crystal; space group; theory; result
C14H10O2; P-1, No. 2; r2SCAN+rVV10; "density of states effective mass for electrons 4.5 m0; 300 K effective density of conduction-band states N_C 2.4e+20 cm⁻³; splitting between the lowest and second-lowest conduction bands 0.14 eV; hole effective mass m_h* 3.1 m0; valence-band density-of-states effective mass 3.7 m0; effective density of states at the valence band edge at 300 K 1.8e+20 cm⁻³"
InPSe2S2; C2, No. 5; r2SCAN+rVV10; "density of states effective mass for electrons 0.90 m0; 300 K effective density of conduction-band states N_C 2.1e+19 cm⁻³; splitting between the lowest and second-lowest conduction bands 0.65 eV; hole effective mass m_h* 0.80 m0; valence-band density-of-states effective mass 0.75 m0; effective density of states at the valence band edge at 300 K 1.6e+19 cm⁻³"
Na3Bi2UTe6 (sodium bismuth uranium telluride); C2/m, No. 12; r2SCAN+rVV10; "density of states effective mass for electrons 1.6 m0; 300 K effective density of conduction-band states N_C 5e+19 cm⁻³; energy difference from the first conduction band to the next with the same spin 0.02 eV; hole effective mass m_h* 29 m0; valence-band density-of-states effective mass 13 m0; effective density of states at the valence band edge at 300 K 1.2e+21 cm⁻³"
C6H10O3; P-1; r2SCAN+rVV10; "density of states effective mass for electrons 7.2 m0; 300 K effective density of conduction-band states N_C 4.8e+20 cm⁻³; splitting between the lowest and second-lowest conduction bands 0.07 eV; hole effective mass m_h* 3.1 m0; valence-band density-of-states effective mass 3.6 m0; effective density of states at the valence band edge at 300 K 1.7e+20 cm⁻³"
α-niobium(IV) oxide; I4_1/a, No. 88; r2SCAN; "density of states effective mass for electrons 5.1 m0; 300 K effective density of conduction-band states N_C 2.8e+20 cm⁻³; splitting between the lowest and second-lowest conduction bands 0.00 eV; hole effective mass m_h* 6.5 m0; valence-band density-of-states effective mass 7.8 m0; effective density of states at the valence band edge at 300 K 5.5e+20 cm⁻³"
CsCdAuTe2 (cesium cadmium gold telluride); Cmme, No. 67; r2SCAN+rVV10; "density of states effective mass for electrons 1.5 m0; 300 K effective density of conduction-band states N_C 4.6e+19 cm⁻³; splitting between the lowest and second-lowest conduction bands 0.09 eV; hole effective mass m_h* 0.72 m0; valence-band density-of-states effective mass 0.88 m0; effective density of states at the valence band edge at 300 K 2.1e+19 cm⁻³"
K2CaMnCl6 (potassium calcium manganese chloride); R-3, No. 148; r2SCAN+U+rVV10; "density of states effective mass for electrons 5.5 m0; 300 K effective density of conduction-band states N_C 3.2e+20 cm⁻³; energy difference from the first conduction band to the next with the same spin 0.03 eV; valence-band density-of-states effective mass 31 m0; effective density of states at the valence band edge at 300 K 4.4e+21 cm⁻³; separation of the two highest valence bands in the VBM spin channel 0.00 eV"
Th2NBr3; C2/m, No. 12; r2SCAN+rVV10; "density of states effective mass for electrons 5.9 m0; 300 K effective density of conduction-band states N_C 3.6e+20 cm⁻³; energy difference from the first conduction band to the next with the same spin 0.15 eV; hole effective mass m_h* 11 m0; valence-band density-of-states effective mass 9.5 m0; effective density of states at the valence band edge at 300 K 7.3e+20 cm⁻³"